Calculated properties

a (010)-oriented SmNi4Si surface (space group Cmmm, No. 65) (without spin polarization) was studied in r²SCAN, where its surface energy per unit area equals 1.9 J/m².
a (11-21)-oriented LiCu2NbS4 surface (space group P31, No. 144) was studied in r²SCAN (remark: may be polar), where its surface energy per unit area equals 0.5 J/m².
Within r²SCAN, a (130)-oriented NbPtAl surface (space group Cmcm, No. 63) is found to have a surface energy per unit area of 2.1 J/m².
Within r²SCAN, a (10-17)-oriented rhombohedral molybdenum diboride surface is found to have a surface energy per unit area of 2.9 J/m².
Within r2SCAN+rVV10, a (110)-oriented MgIr surface (space group Pm-3m, No. 221) is found to have a surface energy per unit area of 1.9 J/m².
Within r²SCAN, a (11-23)-oriented GeSi7 surface (space group R-3m, No. 166) (remark: may be polar) is found to have a surface energy per unit area of 1.5 J/m².
The (10-10) surface of Al3As5O12 (space group R3) was studied in r²SCAN, where its surface energy per unit area equals 0.4 J/m².
Within r²SCAN, a (112)-oriented Li2BeSiSe4 surface (space group I-4, No. 82) is found to have a surface energy per unit area of 0.5 J/m².
Within r²SCAN, a (10-11)-oriented Cr2Si9C9P4 surface (space group R3m, No. 160) (without spin polarization) (remark: may be polar) is found to have a surface energy per unit area of 3.0 J/m².
The (110) surface of TiAg2Au (space group P4/nmm) was studied in r²SCAN, where its surface energy per unit area equals 1.3 J/m².
The (001) surface of MoPt5Si (space group P4/mmm) was studied in r²SCAN, where its surface energy per unit area equals 1.6 J/m².
Within r²SCAN, a (10-14)-oriented CuTaO3 surface (space group R-3c, No. 167) is found to have a surface energy per unit area of 0.9 J/m².
Within r2SCAN+rVV10, a (101)-oriented Li2TbYTe4 surface (space group P2/m, No. 10) (remark: may be polar) is found to have a surface energy per unit area of 0.6 J/m².
Within r²SCAN, a (01-18)-oriented La2NS surface (space group R-3m, No. 166) is found to have a surface energy per unit area of 0.6 J/m².
Within r²SCAN, a (11-21)-oriented 8H-zinc sulfide surface (space group P63mc, No. 186) is found to have a surface energy per unit area of 0.6 J/m².
a (31-1)-oriented Y5Ni10Al2 surface (space group Cm, No. 8) (without spin polarization) was studied in r²SCAN, where its surface energy per unit area equals 1.6 J/m².
a (111)-oriented V2MnB2 surface (space group P4/mbm, No. 127) (without spin polarization) was studied in r²SCAN, where its surface energy per unit area equals 3.9 J/m².
a (211)-oriented inverse spinel cobalt gallate surface (space group Imma, No. 74) was studied in r²SCAN, where its surface energy per unit area equals 1.5 J/m².
Within r²SCAN, a (201)-oriented Li2ZnF4 surface (space group Cmmm, No. 65) (remark: perhaps lowered by a distortion) is found to have a surface energy per unit area of 0.3 J/m².
Within r²SCAN, a (113)-oriented MoGaAl surface (space group Fdd2, No. 43) is found to have a surface energy per unit area of 1.8 J/m².
The (213) surface of HfGaAl2 (space group I4/mmm) was studied in r²SCAN, where its surface energy per unit area equals 1.8 J/m².
a (301)-oriented Rb2CuAsSe4 surface (space group I-4, No. 82) was studied in r²SCAN (remark: may be polar), where its surface energy per unit area equals 0.3 J/m².
a (101)-oriented Sr5NiPd2Zn2 surface (space group Pnma, No. 62) (without spin polarization) was studied in r²SCAN, where its surface energy per unit area equals 0.6 J/m².
Within r²SCAN, the (10-2) face of tantalum pentoxide (Ta2O5) (space group C2/c, No. 15) is found to have a surface energy per unit area of 0.8 J/m².